Computed values

When tetragonal (P42/nmc) ZrO2 with Si on 12.5% of the cation sites, with the dopants filling adjacent cation planes in turn, normal to the polar phase's c axis (stress-free, Zr28Si4O64 cell) is calculated with HSE06 on r²SCAN+rVV10 geometries (remark: the same calculation in r2SCAN+rVV10 missed its lab check; the monoclinic phase is strongly distorted), the E − E_mono is -60.4 meV per formula unit.